Computed values

When the gas-phase ion-pair formation e⁻ + Si(NSi2H6) → Si⁻ + NSi2H6⁺ (rearranged) + e⁻ is calculated with PBE0-D3(BJ)//ωB97X-D3(BJ) (remark: not checked against measurements), the thermodynamic threshold (T = 0 K) is 8.86 eV.
We ran B2GP-PLYP-D3(BJ)//ωB97X-D3(BJ) on the gas-phase dissociative ionization e⁻ + GaMe3(AsH3) → GaMe3⁺ + AsH3 + 2 e⁻ (remark: not checked against measurements) and found that its thermodynamic threshold (T = 0 K) is 8.82 eV.
We ran ωB97M-V//ωB97X-D3(BJ) on the gas-phase dissociative electron attachment e⁻ + HfCl3(OiPr) → HfCl2(OiPr) + Cl⁻ (remark: not checked against measurements) and found that its thermodynamic threshold (T = 0 K) is 1.73 eV.
When the gas-phase dissociative electron attachment e⁻ + SnCl2(NEt2) → SnCl(NEt2) + Cl⁻ is calculated with B2GP-PLYP-D3(BJ)//ωB97X-D3(BJ) (remark: not checked against measurements), the thermodynamic threshold (T = 0 K) is -1.38 eV.
We ran CCSD(T)//ωB97X-D3(BJ) on ion-pair production in the gas phase (e + TaH₂F₃ → TaHF₃⁺ + H⁻ + e) (remark: not checked against measurements) and found that its thermodynamic threshold (T = 0 K) is 9.75 eV.
When the gas-phase ion-pair formation e⁻ + Si(NC4H8) → Si⁻ + NC4H8⁺ (rearranged) + e⁻ (ligand: pyrrolidino) is calculated with r2SCAN-D4//ωB97X-D3(BJ) (remark: not checked against measurements), the thermodynamic threshold (T = 0 K) is 7.60 eV.
When the gas-phase dissociative electron attachment e⁻ + GeMe2(NH2)2 → GeMe(NH2)2 + CH3⁻ is calculated with r2SCAN-D4//ωB97X-D3(BJ) (remark: not checked against measurements), the thermodynamic threshold (T = 0 K) is 3.13 eV.
When the dipolar dissociation (DD) channel e⁻ + Nb(SH)₄ → [SH]⁻ + [Nb(SH)₃]⁺ + e⁻ (gas phase) is calculated with ωB97M-V//ωB97X-D3(BJ) (remark: not checked against measurements), the thermodynamic threshold (T = 0 K) is 8.58 eV.
When the gas-phase dissociative electron attachment e⁻ + SiF2(OEt) → SiF(OEt)⁻ + F is calculated with CCSD(T)//ωB97X-D3(BJ) (remark: not checked against measurements), the thermodynamic threshold (T = 0 K) is 4.54 eV.
We ran PBE0-D3(BJ)//ωB97X-D3(BJ) on fragmentation of the vapor-phase MoO₂Cl₂(py) complex on electron capture into a MoO₂Cl₂⁻ ion and a pyridine molecule (py: pyridine) (remark: not checked against measurements) and found that its thermodynamic threshold (T = 0 K) is -1.81 eV.
We ran r2SCAN-D4//ωB97X-D3(BJ) on the gas-phase dissociative ionization e⁻ + ZrCp(OH)3 → Zr(OH)3⁺ + Cp + 2 e⁻ (remark: not checked against measurements) and found that its thermodynamic threshold (T = 0 K) is 10.12 eV.
We ran PBE0-D3(BJ)//ωB97X-D3(BJ) on the gas-phase DEA reaction MoH₂Cl₃ + e⁻ → MoHCl₃ + H⁻ (remark: not checked against measurements) and found that its thermodynamic threshold (T = 0 K) is 1.24 eV.
We ran PBE0-D3(BJ)//ωB97X-D3(BJ) on the gas-phase dissociative ionization e⁻ + Si(NsBu2) → Si + NsBu2⁺ (rearranged) + 2 e⁻ (remark: not checked against measurements) and found that its thermodynamic threshold (T = 0 K) is 8.29 eV.
When the gas-phase dissociative electron attachment e⁻ + TaClBr2 → TaBr2 + Cl⁻ is calculated with ωB97M-V//ωB97X-D3(BJ) (remark: not checked against measurements; a ground state's spin is unsure), the thermodynamic threshold (T = 0 K) is 1.22 eV.
When the gas-phase dissociative ionization e⁻ + Ni(acac)2 → Ni(acac)⁺ + acac + 2 e⁻ (acac: acetylacetonato) is calculated with ωB97M-V//ωB97X-D3(BJ) (remark: not checked against measurements; a ground state's spin is unsure; spin-contaminated), the thermodynamic threshold (T = 0 K) is 10.98 eV.
When the gas-phase dissociative electron attachment e⁻ + NiCl2(cod) → NiCl(cod)⁻ (rearranged) + Cl (cod: 1,5-cyclooctadiene) is calculated with r2SCAN-D4//ωB97X-D3(BJ) (remark: not checked against measurements; the double hybrid and the other functionals disagree), the thermodynamic threshold (T = 0 K) is 1.78 eV.
When the gas-phase DEA reaction IrI(CO)₃ + e⁻ → Ir(CO)₃ + I⁻ is calculated with r2SCAN-D4//ωB97X-D3(BJ) (remark: not checked against measurements), the thermodynamic threshold (T = 0 K) is -0.09 eV.
When neutral loss of OH on electron ionization of gaseous RuO(OH) (products: RuO⁺ + OH + 2 e⁻) is calculated with r2SCAN-D4//ωB97X-D3(BJ) (remark: not checked against measurements; a ground state's spin is unsure), the thermodynamic threshold (T = 0 K) is 12.68 eV.
We ran ωB97M-V//ωB97X-D3(BJ) on the gas-phase EI fragmentation GaClI₂ + e⁻ → [GaI₂]⁺ + Cl + 2e⁻ (remark: not checked against measurements) and found that its thermodynamic threshold (T = 0 K) is 11.38 eV.
We ran B2GP-PLYP-D3(BJ)//ωB97X-D3(BJ) on the gas-phase EI fragmentation TaBr₂ + e⁻ → [TaBr]⁺ + Br + 2e⁻ (remark: not checked against measurements; a ground state's spin is unsure) and found that its thermodynamic threshold (T = 0 K) is 11.85 eV.
We ran B2GP-PLYP-D3(BJ)//ωB97X-D3(BJ) on the gas-phase ion-pair formation e⁻ + AlH(vinyl) → AlH⁺ + C2H3⁻ + e⁻ (remark: not checked against measurements) and found that its thermodynamic threshold (T = 0 K) is 9.89 eV.
We ran B2GP-PLYP-D3(BJ)//ωB97X-D3(BJ) on the gas-phase dissociative ionization e⁻ + Hf(NMe2)3(OEt) → Hf(NMe2)3 + OEt⁺ (rearranged) + 2 e⁻ (remark: not checked against measurements) and found that its thermodynamic threshold (T = 0 K) is 11.65 eV.
When the gas-phase dissociative ionization e⁻ + GaH(OEt) → GaH⁺ + OEt + 2 e⁻ is calculated with ωB97M-V//ωB97X-D3(BJ) (remark: not checked against measurements; a structure keeps a stray imaginary mode), the thermodynamic threshold (T = 0 K) is 10.64 eV.
When the gas-phase DEA reaction CFClBr₂ + e⁻ → CFClBr + Br⁻ is calculated with ωB97M-V//ωB97X-D3(BJ) (remark: not checked against measurements), the thermodynamic threshold (T = 0 K) is -0.75 eV.
We ran ωB97M-V//ωB97X-D3(BJ) on the dipolar dissociation (DD) channel e⁻ + AlCl(NH₂)₂ → [NH₂]⁻ + [AlCl(NH₂)]⁺ + e⁻ (gas phase) (remark: not checked against measurements) and found that its thermodynamic threshold (T = 0 K) is 11.15 eV.
We ran r2SCAN-D4//ωB97X-D3(BJ) on the neutral F loss channel in DEA to gaseous XeF₂ leaving XeF⁻ as a loosely bound complex (remark: not checked against measurements) and found that its thermodynamic threshold (T = 0 K) is -0.74 eV.
When the gas-phase DEA reaction CrOF₂ + e⁻ → CrF₂ + O⁻ is calculated with PBE0-D3(BJ)//ωB97X-D3(BJ) (remark: not checked against measurements), the thermodynamic threshold (T = 0 K) is 3.25 eV.
We ran PBE0-D3(BJ)//ωB97X-D3(BJ) on the gas-phase ion-pair formation e⁻ + B(O)Me → BMe⁺ + O⁻ + e⁻ (remark: not checked against measurements) and found that its thermodynamic threshold (T = 0 K) is 16.44 eV.
When the gas-phase dissociative ionization e⁻ + Mo(C6H6)(CO)2 → Mo(C6H6)(CO) + CO⁺ + 2 e⁻ is calculated with PBE0-D3(BJ)//ωB97X-D3(BJ) (remark: not checked against measurements), the thermodynamic threshold (T = 0 K) is 16.20 eV.
When the gas-phase dissociative electron attachment e⁻ + Htriaz → (CH3)2CHNHNNC(CH3)2⁻ + H (parent molecule: 1,3-diisopropyltriazene) is calculated with B2GP-PLYP-D3(BJ)//ωB97X-D3(BJ) (remark: not checked against measurements), the thermodynamic threshold (T = 0 K) is 2.65 eV.
We ran ωB97M-V//ωB97X-D3(BJ) on the gas-phase DEA reaction ReO₂(OH) + e⁻ → ReO(OH)⁻ + O (remark: not checked against measurements) and found that its thermodynamic threshold (T = 0 K) is 5.06 eV.
We ran r2SCAN-D4//ωB97X-D3(BJ) on the electron-induced cleavage of a free SnO(OH) molecule into neutral SnO, the OH⁺ fragment ion and 2 outgoing electrons (remark: not checked against measurements) and found that its thermodynamic threshold (T = 0 K) is 14.99 eV.